crystal & symmetry & case & functional & remark & result \\
\hline
Th2SiGeO8 & I-4m2 & In substituting for Ge, 1 in 4 & DFT-PBEsol & doubtful: the moment doesn't fit the electron count, so bands are partly filled on this k-mesh & net μ$_{spin}$ per cell 0.532 μ_B; maximum site-projected spin moment 0.024 μ_B \\
PdSi & P213 & - & DFT (r2SCAN) & - & N(E) within ~0.4 eV of E$_F$ 0.356 states/eV per atom \\